La$_{2}$U$_{2}$Se$_{7}$ (Imm2) / r2SCAN+rVV10 / volume per atom: 26.0 A^3/atom
Ba6RhPt2Ag (R3) / r²SCAN / volume per atom: 40.0 A^3/atom
Ti$_{5}$Ru$_{6}$Al (Immm) / r²SCAN / volume per atom: 14.2 A^3/atom
Y$_{4}$GeTeS$_{2}$ (P2/m) / r²SCAN / volume per atom: 24.3 A^3/atom
Sc2NiPt (P4/mmm) / r²SCAN / volume per atom: 16.7 A^3/atom
Pd$_{8}$ZnSb$_{2}$ (C2/m) / r²SCAN / volume per atom: 16.3 A^3/atom
La$_{2}$AgZn$_{3}$In$_{4}$ (P-4m2) / r²SCAN / volume per atom: 23.2 A^3/atom
Ba$_{5}$YS$_{6}$ (C2/m) / r2SCAN+rVV10 / volume per atom: 30.0 A^3/atom
K2CeYSe4 (P2/m) / r2SCAN+rVV10 / volume per atom: 29.9 A^3/atom
RhAsS$_{4}$ (C2/m) / r2SCAN+rVV10 / volume per atom: 19.2 A^3/atom
Ba$_{2}$Mg$_{2}$MnF$_{10}$ (C2/m) / r2SCAN+U / volume per atom: 13.8 A^3/atom
Zr$_{2}$InSb$_{2}$ (P4/mbm) / r²SCAN / volume per atom: 24.0 A^3/atom
NiRh$_{5}$Zn$_{4}$ (P4/mmm) / r²SCAN / volume per atom: 13.2 A^3/atom
Hf$_{2}$Ta$_{4}$C$_{3}$As$_{3}$ (C2/c) / r²SCAN / volume per atom: 14.6 A^3/atom
Hg$_{3}$Ni$_{3}$PdO$_{8}$ (C2/m) / r2SCAN+U / volume per atom: 12.8 A^3/atom
Ca5AuSn4 (P4/mmm) / r²SCAN / volume per atom: 26.9 A^3/atom